First-principles data

Within r2SCAN, intermetallic Sr5AgZn4 (space group P4/mmm) (remark: metallic, and in good metals electrons carry most of the heat) is found to have a Pugh's ratio B/G of 1.63, a longitudinal sound velocity vL of 3.38 km s⁻¹, a S-wave velocity VS of 1.97 km s⁻¹, a vm of 2.18 km s⁻¹, a θD of 211 K and a minimal lattice thermal conductivity (k_min) of 0.43 W/m·K. the cesium tin chloride Cs3Sn2Cl7 (space group I4/mmm) was studied in r2SCAN+rVV10, where its mean atoms-in-molecules (AIM) charge on Cs equals 0.89 e, its mean atoms-in-molecules (AIM) charge on Sn equals 1.33 e and its mean atoms-in-molecules (AIM) charge on Cl equals -0.76 e.